Computed values

According to r²SCAN, an As vacancy with added H near the Al₂O₃/As-terminated GaAs(001) interface (0.7 Å beneath the top (001) surface of GaAs, As-terminated, in contact with Al₂O₃, interface 1) (remark: one site in one model; includes a wider rearrangement of the stack; the defect moves or rebonds away from this site; its depth differs with its charge; not checked against measurements) has a binding energy (positive if bound) relative to interstitial H 7.3 Å into the GaAs, Fermi level at mid-gap of GaAs of 2.04 eV.